Computed values

Task: estimate the rVV10 result for a (100)-oriented surface of Al1 Ba1 Mg1 Pt2 in #119 (film thickness 6.4 Å) (remark: doubtful: it includes the strain energy of another functional's geometry).
Answer: surface formation energy 1.06 J/m2

Task: estimate the DFT-PBEsol result for a (110)-oriented surface of Mo1 Ti1 V2 in #225 (film thickness 8.6 Å).
Answer: surface formation energy 2.46 J/m2

Task: estimate the DFT-PBEsol result for a (100)-oriented surface of Ca1 Hf1 Ir1 in #129 (film thickness 11.2 Å).
Answer: surface formation energy 1.35 J/m2

Q: What does HISS give for a (100)-oriented surface of Sr1 Te3 in #113 (film thickness 7.8 Å) (remark: doubtful: it includes the strain energy of another functional's geometry)?
A: The surface formation energy is 0.06 J/m2.

Q: What does MS1 give for a (110)-oriented surface of Hf1 Ir2 Mg1 in #225 (film thickness 6.7 Å) (remark: doubtful: it includes the strain energy of another functional's geometry)?
A: The surface formation energy is 2.28 J/m2.

Q: What does mBEEF give for a (11-20)-oriented surface of Hg1 S2 Zn1 in #160 (film thickness 7.9 Å) (remark: doubtful: it includes the strain energy of another functional's geometry)?
A: The surface formation energy is 0.22 J/m2.

Q: What does DFT-PBEsol give for the (100) surface of Co2PdSi2 in P4/mbm (13.2 Å film)?
A: The surface formation energy is 2.49 J/m2.

Q: What does hybrid DFT (HSE06) give for a (001)-oriented surface of tetragonal yttrium niobate in #88 (film thickness 8.2 Å)?
A: The surface formation energy is 0.85 J/m2.

Q: What does SevenNet-l3i5 (machine-learned potential) give for a (110)-oriented surface of Ir4 Ni1 Y5 in #123 (film thickness 4.7 Å)?
A: The surface formation energy is 0.92 J/m2.

Q: What does TM give for a (001)-oriented surface of Po1 Y1 in #225 (film thickness 12.5 Å) (remark: doubtful: it includes the strain energy of another functional's geometry)?
A: The surface formation energy is 0.17 J/m2.

Task: estimate the rev-vdW-DF2 result for a (110)-oriented surface of Pd1 Zn5 in #38 (film thickness 3.5 Å) (remark: doubtful: it includes the strain energy of another functional's geometry).
Answer: surface formation energy 1.02 J/m2

Task: estimate the hybrid DFT (HSE06) result for a (110)-oriented surface of Ca1 La2 Pd1 Pt2 Sn3 in #38 (film thickness 7.9 Å) (remark: doubtful: it includes the strain energy of another functional's geometry).
Answer: surface formation energy 1.14 J/m2

Task: estimate the DFT (r2SCAN) result for a (110)-oriented surface of Fe1 Ir1 Ru1 Si1 in #216 (film thickness 8.3 Å).
Answer: surface formation energy 2.04 J/m2

Q: What does PET-OMat-S (machine-learned potential) give for a (110)-oriented surface of Cu2 Mg1 Sc1 in #225 (film thickness 8.9 Å)?
A: The surface formation energy is 1.17 J/m2.

Q: What does WC give for the (001) surface of RbBS3 in P21/c (8.4 Å film) (remark: doubtful: it includes the strain energy of another functional's geometry)?
A: The surface formation energy is 0.36 J/m2.

Q: What does GAM give for a (110)-oriented surface of As1 Sc4 Se4 in #87 (film thickness 18.0 Å)?
A: The surface formation energy is 0.64 J/m2.

Task: estimate the DFT (r2SCAN) result for a (100)-oriented surface of As4 Ge1 Sn1 Zn2 in #82 (film thickness 5.7 Å).
Answer: surface formation energy 0.80 J/m2

Q: What does DFT-PBEsol give for a (001)-oriented surface of Ca8 N4 P1 in #216 (film thickness 15.7 Å)?
A: The surface formation energy is 0.47 J/m2.

Task: estimate the PET-OMat-S (machine-learned potential) result for the (11-20) surface of InGa3AsSb3 in R3m (6.5 Å film).
Answer: surface formation energy 0.39 J/m2

Task: estimate the DFT-PBEsol result for a (110)-oriented surface of cubic CaAuBi (film thickness 4.8 Å).
Answer: surface formation energy 0.71 J/m2

Task: estimate the MS-PBEl result for a (010)-oriented surface of Ag2 Te3 in #71 (film thickness 13.0 Å) (remark: doubtful: it includes the strain energy of another functional's geometry).
Answer: surface formation energy 0.35 J/m2

Q: What does MACE-MPA-0 (machine-learned potential) give for a (100)-oriented surface of Ag2 Au1 In2 Pd2 in #12 (film thickness 13.7 Å)?
A: The surface formation energy is 0.82 J/m2.

Q: What does hybrid DFT (HSE06) give for the (100) surface of BaBF5 in Pmn21 (12.4 Å film)?
A: The surface formation energy is 0.32 J/m2.

Task: estimate the DFT (LDA) result for the (001) surface of TaNb2W8 in C2/m (20.6 Å film) (remark: doubtful: it includes the strain energy of another functional's geometry).
Answer: surface formation energy 3.83 J/m2

Q: What does DFT-PBEsol give for a (110)-oriented surface of Ba3 Ge2 Zn4 in #12 (film thickness 8.2 Å)?
A: The surface formation energy is 0.83 J/m2.

Q: What does hybrid DFT (HSE06) give for a (100)-oriented surface of K2 Sn3 Te5 in #12 (film thickness 6.8 Å)?
A: The surface formation energy is 0.12 J/m2.

Task: estimate the WC result for a (110)-oriented surface of cubic lithium sulfide (film thickness 8.0 Å) (remark: doubtful: it includes the strain energy of another functional's geometry).
Answer: surface formation energy 0.57 J/m2

Q: What does DFT (r2SCAN) give for a (001)-oriented surface of Si1 Ta1 V1 in #62 (film thickness 3.9 Å)?
A: The surface formation energy is 2.97 J/m2.

Task: estimate the PET-OMat-S (machine-learned potential) result for a (111)-oriented surface of C1 Mg2 Rh6 in #225 (film thickness 9.0 Å).
Answer: surface formation energy 1.66 J/m2

Task: estimate the DFT (r2SCAN) result for the (100) surface of CoTi2S4 in C2/m (16.4 Å film) (remark: doubtful).
Answer: surface formation energy 1.96 J/m2

Task: estimate the DFT (LDA) result for a (11-20)-oriented surface of Ag1 O1 Se1 Y1 in #166 (film thickness 5.9 Å) (remark: doubtful: it includes the strain energy of another functional's geometry).
Answer: surface formation energy 0.91 J/m2

Q: What does r2SCAN+SOC give for a (110)-oriented surface of Au1 Ca1 In1 Mg1 in #12 (film thickness 12.4 Å)?
A: The surface formation energy is 1.00 J/m2.